Computed values

* m-ZrO2, zirconium–oxygen divacancy (V_Zr–V_O), charge -3, spin 1/2, on the O site with 3 Zr at a mean 2.09 Å, about C1 symmetry, nucleus: Zr with 6 O at 2.05 to 2.27 Å, 3.43 Å from the atom with the most spin: HSE06 (remark: hardly checked against measurements for such a metal; much of the isotropic part may be the PAW potential's error; the isotropic part is numerically unsure by about 3 MHz; the orbital term is left out, and may be large; the isotropic part lacks core polarization) isotropic ⁹¹Zr hyperfine coupling a -56.7 MHz